crystal	space group	system	theory	remark	E$_{surf}$ [J/m2]
AuCu3-type YIn$_3$	Pm$\bar{3}$m, No. 221	(1 1 1) slab, d$_{slab}$ = 7.9 Å	DFT-LDA	doubtful: it includes the strain energy of another functional's geometry	0.97